formula  symmetry  system  theory  remark  result
Pd2Si  #189  Mn_Pd, the lowest of the inequivalent sites  optB86b-vdW on r²SCAN geometries  not checked against measurements  solution energy (against bulk Mn and bulk Pd) 1.00 eV
freestanding (101)-oriented tetragonal HfO2 (P42/nmc) thin film with a thickness of 6 cation layers  -  indexed on a 3.6 × 3.6 × 5.2 Å cell, with 2 H2O taken up on each face, doped with 1 Ti for Hf per 45 Å² cell, dopants in the middle layers  PBEsol on r²SCAN+rVV10 geometries  not checked against measurements  solution energy (taking up rutile TiO2 and giving off monoclinic HfO2) 0.112 eV per Ti
HfO2/SiO2 on Si(001)  -  Si atom (bonded to 1 F at 1.60 Å, 1 O at 1.62 Å and 2 Si at 2.33 to 2.34 Å; bonded to the added F; 0.5 Å into the Si from the Si/SiO2 interface at the channel's lower face) at a Si dangling bond (backed by two Si and one O) with added F (charge 0; 0.1 Å into the amorphous SiO2 from the Si/SiO2 interface at the channel's lower face) in a stack  r²SCAN ΔSCF on HSE06 geometries  atoms' shifts narrowly missed their lab check; one small model of the interface; the frozen core made Si's shifts 12% too large in test molecules  core-level Si 2p binding-energy shift (relative to the mean line inside the Si without the defect) 1.95 eV
alpha-Al2O3  -  (Cu_i–N_O) defect complex, charge +3, spin 3/2, about C1 symmetry, nucleus: Cu with 5 O at 1.91 to 1.98 Å, 1 N at 1.93 Å and 1 Al at 2.28 Å, part of the defect, 1.93 Å from the atom with the most spin  DD-PBE0 on HSE06 geometries  -  net spin on the atom (in its Voronoi cell) 0.977 electrons
W on Hf's site near the interface of amorphous HfO2 on monolayer WS2  -  2.2 Å into the amorphous HfO2 from interface 1, at a site bonded to 7 O  HISS  one site in one model; the defect moves or rebonds away from this site; not converged with the cell's size; its depth differs with its charge; the same calculation in HSE06 missed its lab check  effective correlation energy U (charge +1) 1.10 eV; effective correlation energy U (charge 0) -0.87 eV
metathesis reaction Nb(C2H5)F4 + Zn(C2H5)2 → Nb(C2H5)2F3 + Zn(C2H5)F in the gas phase  -  -  transition-state theory with Eckart tunneling on PBE0-D3(BJ)//ωB97X-D3(BJ)  not checked against measurements; overstated, as the saddle lies below the reactants  log10 of the rate constant in cm³ molecule⁻¹ s⁻¹ (100 °C, high-pressure limit) -16.5; log10 of the rate constant in cm³ molecule⁻¹ s⁻¹ (200 °C, high-pressure limit) -15.9; log10 of the rate constant in cm³ molecule⁻¹ s⁻¹ (300 °C, high-pressure limit) -15.8; log10 of the rate constant in cm³ molecule⁻¹ s⁻¹ (400 °C, high-pressure limit) -15.8
Sb-doped InGaZnO4 (R3m, 11.1% of Zn sites substituted, 1.4×10²¹ cm⁻³)  -  crystal with Ga and Zn in separate layers, periodic array of neutral dopants, at the undoped r2SCAN lattice, site symmetry m, no spin-orbit coupling  LAK on r²SCAN geometries  not checked against measurements; another form is close in energy, and other methods may prefer it  Fermi level above the conduction band edge (undoped host with as many electrons in rigid bands) 1.309 eV; density of states at the Fermi level (undoped host with as many electrons in rigid bands) 2.1e+21 per eV per cm³
Ta  #136  vacancy-trapped carbon, the lowest of the inequivalent Ta sites, C next to 7 Ta, host Ta displaced off the lattice sites  r²SCAN+rVV10 on rescaled r²SCAN geometries  not checked against measurements; includes the vacancy's move to another kind of site  binding energy of interstitial C to the vacancy (positive if they attract, without zero-point energy) 0.36 eV; binding energy of interstitial C to the vacancy (positive if they attract, with zero-point energy from r2SCAN) 0.37 eV
amorphous In-Ga-Zn oxide (In:Ga:Zn = 1:1:4)  -  O atom (bonded to 2 In and 2 Zn; 3.36 Å from the defect) at an O vacancy (charge +2; the missing O was bonded to 1 In and 2 Zn; nearest metals Zn at 1.9 Å, Zn at 2.2 Å, Zn at 2.6 Å, In at 3.0 Å and In at 3.4 Å)  LAK on r²SCAN geometries  such values missed their lab check; a learned potential made the glass  quadrupole coupling C_Q of ¹⁷O -2.25 MHz
amorphous multicomponent oxide with In, Ga and Zn cations in a mole ratio of 3:2:1  -  In atom (bonded to 6 O; 3.20 Å from the defect) at an O vacancy holding two H (charge +2; as one H on metal and a hydroxyl; the missing O was bonded to 2 In and 2 Ga; nearest metals Ga at 1.7 Å, In at 2.3 Å, In at 2.4 Å, Ga at 2.6 Å and In at 3.5 Å)  r²SCAN  such values missed their lab check, which had only other elements; a learned potential made the glass  quadrupole coupling C_Q of ¹¹⁵In 220 MHz; field-gradient asymmetry η 0.85
wurtzite BeO with 4.17% Mg on the cation sublattice  -  stress-free, one quasi-random Be46Mg2O48 cell, uniform polarization reversal through the layered hexagonal structure  r²SCAN+rVV10  not checked against measurements  switching barrier 285.3 meV per formula unit; energy of the reversed state relative to the start, with the dopants left in place 0.0 meV per formula unit
GaAl3P4  #215  B_P, an ordered alloy  r²SCAN  the spin is unsure  unpaired electrons (charge +1) 3; unpaired electrons (charge 0) 2; unpaired electrons (charge -1) 1; unpaired electrons (charge -2) 0.0; local moment on the B atom (charge +1, in its PAW sphere) 0.67 μB; local moment on the B atom (charge 0, in its PAW sphere) 0.46 μB
TaSi2  P6222  La on Ta's site  RPBE on r²SCAN geometries  not checked against measurements  solution energy (against bulk La and bulk Ta) 3.78 eV
amorphous In-Ga oxide (In:Ga = 2:1)  -  O atom (of a hydroxyl; neighbours Ga at 1.91 Å (which has 5 O), Ga at 2.08 Å (5 O), In at 2.52 Å (6 O); H at 0.978 Å; 0.98 Å from the defect) at interstitial H (charge +1; as a hydroxyl; nearest metals Ga at 2.4 Å, In at 2.4 Å, Ga at 2.6 Å, Ga at 2.6 Å and In at 2.8 Å), 1 eV broadening, energy scale calibrated to ZnO's measured peak  r²SCAN with a full core hole  such values missed their lab check; a learned potential made the glass; includes a lasting rearrangement of the glass  onset of the O K-edge absorption (where the cross-section reaches 0.25 Mb) 534.05 eV; centroid of the O K-edge absorption (over 528 to 548 eV) 539.46 eV; peak energy of the O K-edge absorption (1st of 2 peaks) 536.5 eV; peak energy of the O K-edge absorption (2nd of 2 peaks) 539.4 eV
non-crystalline Si2N2O  -  reaction Si-O + H2S → Si-SH + H-O of one molecule with one Si-O bond, mean over 3 typical bonds  r²SCAN on r²SCAN+rVV10 geometries  the same calculation in r2SCAN+rVV10 missed its lab check on reaction energies; a learned potential made the glass; at some sites the attacked bond doesn't fully break  reaction energy (from the free gas and the empty glass, negative if favourable) 3.07 eV
hydroxylated m-HfO2(001) slab with 7.6 bridge-bonded OH per nm² of surface  -  N atom (in C9H17N2Zr; bonded to 2 C and Zr, and to Hf of the surface; one of 2 alike) of the adsorbed product of the step O-H* + ZrCp(NMe2)3 → O-Zr(C5H5)(NMe2)2* + HNMe2, coverage 0.95 per nm²  PBEsol ΔSCF on r²SCAN+rVV10 geometries  its lab check passed, but had no case like this; the product may have lower forms  core-level N 1s binding energy (from the vacuum level of the adsorbate-free surface, calibrated to one measured line) 402.89 eV